DFT results

N12 predicts that hexagonal Li2Ag2SeTe (P-6m2, no. 187) (remark: without LO-TO splitting) has a highest optical phonon frequency at Γ of 309 cm^-1. DFT-LDA gives cubic ordered Mg0.25Hg0.75Se (P-43m, no. 215) (remark: without LO-TO splitting) a highest optical phonon frequency at Γ of 278 cm^-1. DFT (PBEsol) gives monoclinic CsRbSn2O3 (C2, no. 5) (remark: without LO-TO splitting) a highest optical phonon frequency at Γ of 640 cm^-1. PET-OMat-S (machine-learned potential) predicts that tetragonal Ba2ScO3F (P4/nmm, no. 129) (uniaxially strained by -0.8% along [001]) (remark: without LO-TO splitting) has a highest optical phonon frequency at Γ of 582 cm^-1. HSE12s predicts that tetragonal TaSi (I41md, no. 109) (using the TaAs cell parameters) (remark: without LO-TO splitting) has a highest optical phonon frequency at Γ of 382 cm^-1. DFT (PBEsol) predicts that rhombohedral LaFe2Al (R-3m, no. 166) (remark: without LO-TO splitting) has a highest optical phonon frequency at Γ of 388 cm^-1. PET-MAD-S 1.6+D3(BJ) (machine-learned potential) predicts that cubic BaSrSn (F-43m, no. 216) (remark: without LO-TO splitting) has a highest optical phonon frequency at Γ of 102 cm^-1. DFT (PBEsol) predicts that hexagonal CaAuP (P63/mmc, no. 194) (remark: without LO-TO splitting) has a highest optical phonon frequency at Γ of 255 cm^-1. HSE06 hybrid DFT gives tetragonal W2TaB2 (P4/mbm, no. 127) (remark: without LO-TO splitting) a highest optical phonon frequency at Γ of 603 cm^-1. r2SCAN meta-GGA predicts that monoclinic InCu3O2 (P2, no. 3) (remark: without LO-TO splitting) has a highest optical phonon frequency at Γ of 659 cm^-1. HSE06 hybrid DFT gives trigonal Au2In2Sb (P-3m1, no. 164) (remark: without LO-TO splitting) a highest optical phonon frequency at Γ of 133 cm^-1. DFT (PBEsol) gives tetragonal Mg3PtCu2 (P4/mmm, no. 123) (remark: without LO-TO splitting) a highest optical phonon frequency at Γ of 299 cm^-1. MACE-MPA-0 (machine-learned potential) gives tetragonal CoCu5 (P4/mmm, no. 123) (using the CoPt5 cell parameters) (remark: without LO-TO splitting) a highest optical phonon frequency at Γ of 142 cm^-1. r2SCAN meta-GGA gives monoclinic In3BSbPAs2 (Cm, no. 8) (remark: without LO-TO splitting) a highest optical phonon frequency at Γ of 604 cm^-1. HSE06 hybrid DFT gives orthorhombic ZnSnO3 (zinc tin trioxide) (Amm2, no. 38) (using the ZnGeO3 cell parameters) (remark: without LO-TO splitting) a highest optical phonon frequency at Γ of 879 cm^-1. DFT (PBEsol) predicts that In3Ga5P2As6 (R3m) (at 2 GPa) (remark: without LO-TO splitting) has a highest optical phonon frequency at Γ of 359 cm^-1.